DFT results

* dimer-reconstructed Si(100)-(2×1) surface with each dimer atom capped by one Cl, etch step Cl2(g) → Cl (held as an anion, near the surface but with no covalent bond to it) + Cl (on the site's own Si and its neighbour Si), with the surface's Si-Si (the named bond) parted (the first reaction of Cl2 near the Si-Si dimer bond of (*Si)2(*SiCl)SiCl), 1.18 nm² supercell: transition-state theory on r²SCAN+rVV10 (remark: this method missed its lab check on barriers; another bond may react more easily) common logarithm of the reaction frequency per free site in s⁻¹ at 25 °C, gas supplied at 1 Torr -6.1, common logarithm of the reaction frequency per free site in s⁻¹ at 250 °C, gas supplied at 1 Torr -2.4, common logarithm of the reaction frequency per free site in s⁻¹ at 600 °C, gas supplied at 1 Torr -0.3, log10 of the rate constant (s⁻¹) from the adsorbed state at 25 °C 0.8, log10 of the rate constant (s⁻¹) from the adsorbed state at 250 °C 5.4
* Si0.5Ge0.5(100)-(2×1), with one H on each dimer atom, etch step H2O2(g) → H2O (near the surface, with no covalent bond to it) + O (on its neighbour Ge and the site's own Si), with the surface's Ge-Si parted (the first reaction of H2O2 near the Si-Ge dimer bond of (*Ge)2(*GeH)SiH), at a site where one Si atom starts bonded to H at 1.49, Ge at 2.38, Ge at 2.39, Ge at 2.44 Å, 1.22 nm² cell: transition-state theory on r²SCAN+rVV10 (remark: this method missed its lab check on barriers; another bond may react more easily; one random arrangement of the alloy) common logarithm of the reaction frequency per free site in s⁻¹ at 25 °C, gas supplied at 1 Torr -4.3, common logarithm of the reaction frequency per free site in s⁻¹ at 250 °C, gas supplied at 1 Torr -1.4, common logarithm of the reaction frequency per free site in s⁻¹ at 600 °C, gas supplied at 1 Torr 0.4, log10 of the rate constant (s⁻¹) from the adsorbed state at 25 °C 1.6, log10 of the rate constant (s⁻¹) from the adsorbed state at 250 °C 6.0, log10 of the rate constant (s⁻¹) from the adsorbed state at 600 °C 8.4
* amorphous SiO2 with 4.1 OH per nm², reaction O-SiH3* + H2O → O-SiH2(OH)* + H2 (co-reactant's ligand exchange; following O-H* + SiH3(NiPr2) → O-SiH3* + HNiPr2; the grafted Si is bonded to one O of the surface), 1.45 nm² cell: transition-state theory on rev-vdW-DF2//r²SCAN+rVV10 (remark: r2SCAN+rVV10 missed its lab check on barriers; one patch of a glass that a learned potential made) log10 of the number of barrier crossings per second per free site from the gas at 1 Torr, 100 °C -6.5, log10 of the number of barrier crossings per second per free site from the gas at 1 Torr, 200 °C -5.2, log10 of the number of barrier crossings per second per free site from the gas at 1 Torr, 300 °C -4.4, log10 of the number of barrier crossings per second per free site from the gas at 1 Torr, 400 °C -3.8, log10 of the rate constant in s⁻¹ from the adsorbed state at 100 °C -3.8, log10 of the rate constant in s⁻¹ from the adsorbed state at 200 °C -0.9
* clean Ge(001)-(2×1), reaction AsH3(g) → AsH2* + H* (dissociative adsorption) at neighbouring atoms of two dimers in one row (bare Ge and bare Ge), 2.56 nm² supercell: transition-state theory on r²SCAN+rVV10 (remark: this method missed its lab check on barriers) log10 of the number of barrier crossings per second per free site from the gas at 1 Torr, 500 °C 4.6, log10 of the rate constant in s⁻¹ from the adsorbed state at 300 °C 9.3, log10 of the rate constant in s⁻¹ from the adsorbed state at 400 °C 9.8, log10 of the rate constant in s⁻¹ from the adsorbed state at 500 °C 10.1